Simulation summary

Formula; Symmetry; Case; Method; Theoretical min. direct gap [eV]; expt.
2H-SnS2; P-3m1, trigonal; freestanding sheet, 2L; r2SCAN+D3(BJ); 2.150; bulk SnS2 (CdI2 type, P-3m1): smallest direct gap 2.88 eV (single crystal, forbidden direct transitions, optical absorption)
RaBe2P2; I4/mmm; (100) surface, 5.6 Å film; hybrid DFT (HSE06); 0.675; -